Computed values

A freestanding 0.57-nm-thick (001)-oriented thin film of TaP in I4₁md, no. 109 (4 atomic layers thick, inequivalent surfaces, Ta-terminated top covered by an ordered hydrogen overlayer at 9 atoms nm⁻²) was studied in RPBE on rescaled r2SCAN geometries (remark: not checked against measurements; the relaxation wasn't fully converged), where its energy of adsorption per hydrogen atom from 1/2 H₂, negative when bound, neglecting zero-point vibrations equals -0.90 eV.
A freestanding 0.65-nm-thick (11-20)-oriented thin film of MoP in P-6m2, no. 187 (slab of 4 atomic layers, ordered H adlayer (5.6 atoms/nm²) on the top surface) was studied in r2SCAN (remark: not checked against measurements; magnetic here, unlike the bulk, perhaps spuriously), where its energy of adsorption per hydrogen atom from 1/2 H₂, negative when bound, neglecting zero-point vibrations equals -0.58 eV.